DFT results

r²SCAN gives a (110)-oriented Ba3BiO surface [Pm-3m] a surface energy of 0.38 J/m^2.
r²SCAN predicts that the (010) surface of CaCd3O4 [Imm2] has a surface energy of 0.66 J/m^2.
r²SCAN gives a (112)-oriented TbNiGa4 surface [Cmcm] (spin polarization neglected) a surface energy of 1.09 J/m^2.
r²SCAN gives a (001)-oriented Ruddlesden–Popper K2La2Ti3O10 surface a surface energy of 0.22 J/m^2.
r²SCAN gives a (101)-oriented lithium persulfide surface [P42/mnm] a surface energy of 0.31 J/m^2.
r²SCAN predicts that a (110)-oriented ScNb2O6 surface [P42/mnm] has a surface energy of 0.65 J/m^2.
r2SCAN+rVV10 predicts that a (001)-oriented Sb2I2F11 surface [C2] (remark: perhaps lowered by a distortion) has a surface energy of 0.19 J/m^2.
r²SCAN gives a (100)-oriented BaCaTe4 surface [P4/nbm] a surface energy of 0.41 J/m^2.
r2SCAN+rVV10 gives a (10-2)-oriented Rb4P2Se9 surface [C2/c] a surface energy of 0.29 J/m^2.
r²SCAN gives a (2-1-12)-oriented SrAs2O6 surface [P-31m] a surface energy of 0.83 J/m^2.
r²SCAN predicts that a (001)-oriented Cu2BeGeS4 surface [I-42m] has a surface energy of 0.64 J/m^2.
r²SCAN gives a (010)-oriented beta-distrontium silicate surface a surface energy of 0.95 J/m^2.
r²SCAN gives a (301)-oriented Ta2NbB2 surface [P4/mbm] a surface energy of 3.39 J/m^2.
r²SCAN predicts that a (31-2)-oriented Ti3Ta2C4 surface [C2/m] has a surface energy of 2.01 J/m^2.
r²SCAN predicts that a (103)-oriented ScNi4P3 surface [P4/mmm] (spin polarization neglected) has a surface energy of 1.35 J/m^2.
r²SCAN gives a (001)-oriented Zn3BeTe4 surface [I-42m] a surface energy of 0.52 J/m^2.
r²SCAN predicts that a (11-20)-oriented Mn4Fe3Al surface [R-3m] has a surface energy of 1.97 J/m^2.
r²SCAN predicts that a (211)-oriented iron monosilicide surface [Pm-3m] (spin polarization neglected) has a surface energy of 2.32 J/m^2.
r²SCAN predicts that a (010)-oriented SrMo5O8 surface [P21/c] has a surface energy of 1.25 J/m^2.
r²SCAN gives a (021)-oriented monazite-type calcium selenate surface a surface energy of 0.45 J/m^2.
r²SCAN gives a (10-11)-oriented Pd5GeSb surface [P63cm] a surface energy of 1.18 J/m^2.
r²SCAN predicts that a (20-1)-oriented Bi3In5S12 surface [P-1] has a surface energy of 0.37 J/m^2.
r²SCAN gives the (101) surface of NaNb3O8 [P21/c] a surface energy of 0.86 J/m^2.
r²SCAN gives the (010) surface of W2NiB2 [Immm] (no spin) a surface energy of 3.28 J/m^2.
r²SCAN predicts that a (100)-oriented Fe8Co surface [I4/mmm] has a surface energy of 2.46 J/m^2.
r²SCAN predicts that the (110) surface of MnCo5Al4 [P4/mmm] has a surface energy of 2.30 J/m^2.
r2SCAN+rVV10 gives the (011) surface of Cu3SbS3 [P212121] a surface energy of 0.51 J/m^2.
r2SCAN+rVV10 predicts that a (011)-oriented diphosphorus trisulfide surface [Pnma] (remark: perhaps lowered by a distortion) has a surface energy of 0.13 J/m^2.
r2SCAN+rVV10 gives a (11-20)-oriented Y2CuGe3 surface [P6/mmm] a surface energy of 1.34 J/m^2.
r2SCAN+D4 gives a (0001)-oriented P2Te3 surface [R-3m] a surface energy of 0.15 J/m^2.
r²SCAN predicts that a (101)-oriented Zr2Co3Ge4 surface [Cmce] has a surface energy of 1.40 J/m^2.
r²SCAN predicts that a (211)-oriented CuCd2GaS4 surface [I-42m] has a surface energy of 0.63 J/m^2.